- MnAu8Cu2 [C2/m], +1.5% biaxial strain in the (100) plane, other dimensions held: HSEsol calculated band-gap energy 0.00 eV
- silver gallium telluride [I-42d], under biaxial strain of +1.5% in the (001) plane, other dimensions fixed: GLLB-SC calculated band-gap energy 0.70 eV; vs measured: unstrained AgGaTe2 (chalcopyrite, I-42d): band gap 1.32 eV (300 K)
- CuAu-ordered In0.5Ga0.5P [P-4m2], -1.2% isotropic strain within the (001) plane: PBE0@PBE calculated band-gap energy 2.49 eV; vs measured: In0.5Ga0.5P (phase not stated): band gap 1.83 eV (p-type)
- Ca2AgBiSe4 [P2/m]: sX-LDA calculated band-gap energy 1.42 eV
- LaTaN2O [Fmmm], -1.5% isotropic strain within the (001) plane: HSE06 calculated band-gap energy 1.68 eV; vs measured: unstrained LaTaN2O (perovskite): optical gap 2.0 eV (powder, from absorption onset wavelength, diffuse reflectance)
- WFeNi6 [P4/mmm], at 7.5 GPa: PBEsol calculated band-gap energy 0.00 eV
- V2FeNi3 [P4/mmm], with the lattice vectors of Mn2FeNi3: PBEsol calculated band-gap energy 0.00 eV
- BaSrTi2O6 [P4mm], +1.6% biaxial strain in the (001) plane: rev-vdW-DF2 calculated band-gap energy 1.80 eV; vs measured: Ba0.5Sr0.5TiO3 (alloy, Pm-3m): optical gap 3.05 eV (film, spin-coated at 5500 rpm on Si, annealed at 850 C, Tauc plot from reflectance)
- Al6BSb7 [R3m]: HSE06 (remark: doubtful) calculated band-gap energy 0.21 eV
- silver gallium sulfide [P-4m2]: r²SCAN0 calculated band-gap energy 2.86 eV; vs measured: AgGaS2 (chalcopyrite, I-42d): band gap 2.76 eV
- AsS2 [C2/m], +2% axial strain along [010] at fixed cross-section: evGW0@PBEsol calculated band-gap energy 1.42 eV
- FrAg2CuSe2 [C2/m]: HSE06 calculated band-gap energy 2.81 eV
- CaIn2Te4 [I422], -3% biaxial strain in the (001) plane: HSE06 calculated band-gap energy 1.36 eV
- Ge4RuP4 [P1], -0.75% uniaxial strain along [100]: HSE06 (remark: doubtful: the k-points may have missed a band edge, or a crossing of bands) calculated band-gap energy 1.96 eV
- ordered Cu3Sn0.5Ge0.5 [P4/mmm]: LDA calculated band-gap energy 0.00 eV
- Sc4RhCo2Hg [R-3m], -2.4% biaxial strain in the (0001) plane: HSE12 calculated band-gap energy 0.00 eV
- TaNb3Co4P4 [Pm], applied [100]–[001] shear of +6.75%: MGGAC calculated band-gap energy 0.00 eV
- FeCo3Pd3 [Cm]: PBEsol calculated band-gap energy 0.00 eV
- bcc SF6 [Im-3m], at 6 GPa: r²SCAN+D3(BJ) calculated band-gap energy 7.20 eV
- PdCd [Pm-3m], with the lattice vectors of PdIn: PBEsol+SOC calculated band-gap energy 0.00 eV
- HfTi2V2N5 [R3m]: HSE06 calculated band-gap energy 0.00 eV
- Ru2IrO6 [P-3m1]: HSE06 calculated band-gap energy 0.00 eV
- carbon dioxide [Pnma], external pressure of 3 GPa: DD-RSH-CAM calculated band-gap energy 12.17 eV
- TlSrF3 [Pm-3m]: DD-PBE0 calculated band-gap energy 7.70 eV